First-principles data

| Crystal | Space group | System | Theory | Remark | Result |
|---|---|---|---|---|---|
| reaction Ir(C2H4)(Cp)* → Ir(C2H4)* + (Cp)* on Ir(111) | - | - | optB88-vdW//rev-vdW-DF2 | the same calculation in rev-vdW-DF2 missed its lab check; the barrier may be far too high, as the path may not begin at the reactant's lowest pose; DFT didn't follow the whole path | activation barrier from the adsorbed reactant 0.72 eV |
| adsorbed Co(PF2)(PF3)2 on Al/Co-terminated CoAl(110) | - | - | optB88-vdW//rev-vdW-DF2 | the same calculation in rev-vdW-DF2 missed its lab check; the program warned about an electronic state | formation energy (against Co(s), HF(g), PH3(g) and H2(g)) -7.91 eV |
| CSi | F-43m | sheared along [11-2] on (111), cell otherwise free to relax | r2SCAN | - | distance between the Si-C neighbours that the load stretches most (at 0% shear strain) 1.886 Å; distance between the Si-C neighbours that the load stretches most (at 1.4% shear strain) 1.886 Å; distance between the Si-C neighbours that the load stretches most (at 3.5% shear strain) 1.887 Å; distance between the Si-C neighbours that the load stretches most (at 7% shear strain) 1.890 Å; distance between the Si-C neighbours that the load stretches most (at 10.5% shear strain) 1.894 Å; distance between the Si-C neighbours that the load stretches most (at 14% shear strain) 1.900 Å |
| reduced-density amorphous InGaZnO4 (ρ = 4.75 g cm⁻³) | - | O atom (neighbours Ga at 1.88 Å (which has 4 O), In at 2.03 Å (5 O), In at 2.11 Å (3 O); 3.15 Å from the defect) at an O vacancy (charge 0; the missing O was bonded to 1 In and 2 Ga; nearest metals In at 1.6 Å, Ga at 1.6 Å, Ga at 2.5 Å, Ga at 3.3 Å and Ga at 3.6 Å) | r2SCAN ΔSCF | not checked against measurements; a learned potential made the glass; includes a lasting rearrangement of the glass | core-level O 1s binding-energy shift (relative to its element's mean in the defect-free film) -0.36 eV |
| gaseous SiFCl2Br | - | name: bromodichlorofluorosilane | binary-encounter-Bethe (BEB) theory on Hartree-Fock orbitals with an ωB97M-V threshold | not checked against measurements | electron-impact ionization rate coefficient (Maxwellian electrons, kT = 2 eV) 1.5e-16 m³/s; electron-impact ionization rate coefficient (Maxwellian electrons, kT = 3 eV) 1.6e-15 m³/s; electron-impact ionization rate coefficient (Maxwellian electrons, kT = 5 eV) 1.3e-14 m³/s; electron-impact ionization rate coefficient (Maxwellian electrons, kT = 10 eV) 7.8e-14 m³/s |
| indium zinc oxide (amorphous, 1 In per 1 Zn) | - | Zn atom (bonded to 4 O at 1.96 to 2.27 Å), quenched, defect-free, sample ID 3 | r2SCAN with semicore states | such values missed their lab check; a learned potential made the glass; the sign means little, as η is near 1 | quadrupole coupling C_Q of ⁶⁷Zn -21.4 MHz |
| amorphous phase of In-Ga-Zn-O with 2:2:1 cation stoichiometry | - | H atom (of a hydroxyl; nearest O at 0.976 and 2.04 Å; its O has Zn at 2.00 Å (which has 4 O), In at 2.18 Å (6 O)) at interstitial H (charge +1; as a hydroxyl; nearest metals Zn at 2.4 Å, Zn at 2.4 Å, In at 2.7 Å, In at 3.4 Å and Ga at 3.5 Å) | r2SCAN | such values missed their lab check, which had only other elements; a learned potential made the glass | quadrupole coupling C_Q of ²H 0.265 MHz; field-gradient asymmetry η 0.07 |
| amorphous TiO2 with 4.1 OH per nm² | - | reaction [C5H7O2]* + MoO2Cl2 → Cl* + [C5H7O2]MoO2Cl* at a full inhibitor layer of acetylacetone (enol) (bound by Hacac + OH* → C5H7O2* + H2O; 2.0 per nm²), less one molecule per cell,, 1.46 nm² cell | HSE06-D3(BJ)//r2SCAN+rVV10 | not checked against measurements; one patch of a glass that a learned potential made | transition-state energy (relative to the separated reactants) -0.16 eV; activation barrier (from the adsorbed state) 1.05 eV; reaction energy (from the separated reactants to the adsorbed products) -1.06 eV |
| Cu (111), bare | - | RuO4 adsorbed on a full inhibitor layer of CF3COOH (bound by CF3COOH → C2O2F3* + ½ H2; 6.1 per nm²), lateral cell area 1.48 nm², under 10 Pa of gas | transition-state theory on optB88-vdW//r2SCAN+rVV10 | not checked against measurements; it binds more strongly between the inhibitors; rates may be too high at low temperature; with estimated vibrations | log10 of the equilibrium fractional coverage by the intact molecule, ignoring reactions (250 °C) -9.0 |
| InGaZnO4 (R3m) with Al on 4% of the In sites (4.9×10²⁰ cm⁻³) | - | crystal with Ga and Zn in separate layers, periodic array of neutral dopants, at the undoped r2SCAN lattice, no spin-orbit coupling | LAK on r2SCAN geometries | not checked against measurements | shift of the valence band edge on doping (aligned at the host's cores) 0.001 eV; spectral weight kept by the valence band edge 99 %; share of the valence band edge on Al 0.0 %; shift of the conduction band edge on doping (aligned at the host's cores) 0.003 eV; spectral weight kept by the conduction band edge 100 %; share of the conduction band edge on Al 0.4 % |
| gas-phase dissociative electron attachment e⁻ + Hf(vinyl)Cl3 → HfCl3⁻ + C2H3 | - | - | ωB97M-V//ωB97X-D3(BJ) | not checked against measurements | thermochemical threshold energy at 0 K 2.41 eV |
| amorphous In-Ga-Zn oxide (In:Ga:Zn = 1:3:6) | - | O atom (bonded to 3 Ga; 3.78 Å from the defect) at interstitial H (charge -1; as a hydroxyl; nearest metals Zn at 2.5 Å, Zn at 2.5 Å, Zn at 2.6 Å, Zn at 2.8 Å and Zn at 3.0 Å) | LAK on r2SCAN geometries | such values missed their lab check; a learned potential made the glass; it may ionize in a larger cell; metals trap two of the electrons, and in HSE06 such forms are almost never as stable as charge +1 | quadrupole coupling C_Q of ¹⁷O 5.40 MHz |
| H-terminated GaN(0001) | - | reaction GaCH3(g) + H* → GaH(CH3)* (insertion in a surface bond) at a surface Ga atom, 0.75 ML H coverage, 1.05 nm² surface cell | r2SCAN+rVV10 | - | zero-point correction to the activation barrier (from the adsorbed state) -0.03 eV; zero-point correction to the transition-state energy (relative to the separated reactants) 0.07 eV; zero-point correction to the adsorption energy before reaction 0.10 eV |
| Hf(NMe2)4 adsorbed on Si0.5Ge0.5(100), with OH on each dimer's Si and H on its Ge, on alternate sides of the row | - | intact molecule, surface coverage 0.82 nm^-2 | r2SCAN+rVV10 | one random arrangement of the alloy; at best metastable, as a reacted form is lower in r2SCAN+rVV10 | shortest bond from adsorbate Hf to surface O 2.19 Å; shortest bond from adsorbate N to surface Si 1.90 Å; largest change in Hf-N bond length on adsorption 0.270 Å; largest change in C-N bond length on adsorption 0.037 Å |
| elementary step Rh(CH3)(PF3)2* + H* → Rh(PF3)2* + CH4* on Rh(111) | - | - | rev-vdW-DF2 | - | Rh-C distance in the transition state (breaking bond) 2.23 Å; C-H distance in the transition state (forming bond) 1.52 Å; magnitude of the transition state's imaginary frequency (rigid slab) 962 cm-1; net Bader charge on the adsorbate in the transition state 0.00 e; zero-point correction to the forward barrier -0.03 eV |
| gaseous Ta(NMe2)4Cl | - | from the crystal with space group P21/c, 4 formula units per primitive cell | rev-vdW-DF2 | - | dipole moment 3.78 D; mean Ta-Cl bond length 2.465 Å; mean Ta-N bond length 2.002 Å |
| aniline adsorbed on bare NiSi(010), in the setting Pnma, whose b is the shortest axis | - | intact molecule, surface coverage 0.89 nm^-2 | r2SCAN+rVV10 | not checked against measurements; the thin slab distorts; the surface is metastable, as it has a lower form | adsorption energy (negative if bound) -2.29 eV |
| amorphous phase of In-Ga-Zn-O with 4:1:1 cation stoichiometry | - | O atom (bonded to 2 In and 1 Ga; to 2 In, 1 Ga and 1 Zn without the defect; 2.61 Å from the defect) at an O vacancy holding one H (charge -1; as H on metal; the missing O was bonded to 2 In, 1 Ga and 1 Zn; nearest metals Zn at 1.8 Å, In at 1.8 Å, Zn at 2.5 Å, In at 2.7 Å and In at 3.5 Å) | r2SCAN | such values missed their lab check; a learned potential made the glass; it may ionize in a larger cell; metals trap two of the electrons, and in HSE06 such forms are almost never as stable as charge +1 | quadrupole coupling C_Q of ¹⁷O 4.85 MHz; field-gradient asymmetry η 0.74 |
| unimolecular decomposition of HOF(g) to OH(g) and F(g) | - | - | PBE0-D3(BJ)//ωB97X-D3(BJ) | not checked against measurements | bond dissociation energy at 0 K 1.94 eV |
| the reaction acac* + H2O* → Hacac* + OH* on Ru(10-11) | - | Hacac: acetylacetone (enol), acac: acetylacetonate | RPBE//rev-vdW-DF2 | not checked against measurements | reaction energy (each species adsorbed separately) 0.20 eV |
| N-Ga3 dangling bond near the polar GaN/Si3N4 interfaces | - | 0.9 Å into the GaN from interface 2, the N face, (000-1), of GaN against Si3N4, total charge 0, reaction: N-H + H′2 → N-H′ + HH′ | HSE06 | one path at one site in one model; more than one step, with one saddle converged; not checked against measurements | energy of the transition state relative to the neutral passivated site alone and H2 in the gas 2.35 eV |
| gas-phase dissociative electron attachment e⁻ + SiF3(NMe2) → SiF3 + NMe2⁻ | - | - | PBE0-D3(BJ)//ωB97X-D3(BJ) | not checked against measurements | thermochemical threshold energy at 0 K 3.91 eV |
| gaseous IrBr(CO)2 | - | name: bromodicarbonyliridium | ωB97M-V//ωB97X-D3(BJ) | - | Ir 5d share of the extra electron's orbital in the relaxed anion 38 %; C 2p share of the extra electron's orbital in the relaxed anion 20 %; C 2s share of the extra electron's orbital in the relaxed anion 15 %; O 2p share of the extra electron's orbital in the relaxed anion 9 %; Br 4p share of the extra electron's orbital in the relaxed anion 9 %; share of the extra electron's orbital in the relaxed anion that lies outside the free atoms' occupied shells 9 % |
| hydroxylated m-HfO2(-111) with terminal and bridging OH coverages of 2.3 and 2.3 nm⁻² | - | surface Hf atom (bonded to 6 O, and to F of the adsorbate; 1.6 Å below the adsorbate-free surface's top heavy atom; one of 2 alike) beside intact adsorbed BF3, θ = 0.76 nm⁻² | PBEsol ΔSCF on r2SCAN+rVV10 geometries | its lab check passed, but had no case like this; less sure for a transition metal in a compound | core-level Hf 4f7/2 binding-energy shift (relative to the substrate's own line) 0.38 eV |
| the reaction TaBr5* + AlCl2* → TaBr4* + AlBrCl2* on Al-terminated Al3Ta(110) | - | - | rev-vdW-DF2 | this method missed its lab check; further bonds break past the saddle; the top lies below the separated reactants or products | activation barrier from the separately adsorbed reactants -0.02 eV |
| added Cu atom in a-Sc2O3 | - | q = +2 e, Fermi level in mid-gap, arithmetic mean over the global-minimum sites of the cells | r2SCAN | not checked against measurements; a learned potential made the glass | solution energy (against bulk Cu) 1.51 eV; solution energy (against a free Cu atom) -2.39 eV |
| fragmentation of gaseous LuOF⁺ to LuF⁺ and a neutral O atom | - | - | ωB97M-V//ωB97X-D3(BJ) | not checked against measurements | dissociation energy at 0 K 3.84 eV |
| oxidative addition Rh(acac)(cod)(g) + SiH2Cl2(g) → RhH(SiHCl2)(acac)(cod)(g) | - | acac: acetylacetonate, cod: 1,5-cyclooctadiene | transition-state theory with Eckart tunneling on ωB97M-V//ωB97X-D3(BJ) | this method missed its lab check on rates; may be far slower at low pressure | log10 of the rate constant in cm³ molecule⁻¹ s⁻¹ (100 °C, high-pressure limit) -17.0; log10 of the rate constant in cm³ molecule⁻¹ s⁻¹ (200 °C, high-pressure limit) -16.8; log10 of the rate constant in cm³ molecule⁻¹ s⁻¹ (300 °C, high-pressure limit) -16.6; log10 of the rate constant in cm³ molecule⁻¹ s⁻¹ (400 °C, high-pressure limit) -16.5 |
| diamond cubic Si | Fd-3m | Zn_Si–Ge_Si pair, charge 0, spin 1, about Cs symmetry, nucleus: Ge with 3 Si at 2.37 to 2.40 Å and 1 Zn at 2.50 Å, part of the defect and with the most spin | HSE06 | the ground state is unsure; the isotropic part lacks core polarization | principal ⁷³Ge hyperfine value (smallest in size) -9.86 MHz; principal ⁷³Ge hyperfine value (middle in size) -10.5 MHz; principal ⁷³Ge hyperfine value (largest in size) -32.9 MHz |
| TaN(10-11) surface reaction Ta(NH3)I2* → Ta(NH2)I2* + H* (ε phase, N-terminated slab) | - | - | optB88-vdW//rev-vdW-DF2 | this method puts whole depositions too far uphill | reaction energy (each species adsorbed separately) -1.15 eV |
| added K atom in a-CaMgSi2O6 | - | charge q = +1, average of all cells | RPA on r2SCAN's orbitals | not checked against measurements; a learned potential made the glass; from 1 of 2 cells | change from r2SCAN in the barrier to migrate 10 Å from its lowest site 0.08 eV |
| 2H-S2W | P63/mmc | Si_S | HSE06 | may be too deep | zero phonon line (hole capture at charge -2) 1.25 eV; relaxation energy (hole capture at charge -2) 0.15 eV; mean phonon energy (hole capture at charge -2) 40 meV; lower bound on the Huang Rhys factor (hole capture at charge -2) 3.9; classical barrier to nonradiative capture (hole capture at charge -2) 1.98 eV; emission peak if radiative (hole capture at charge -2) 1.10 eV |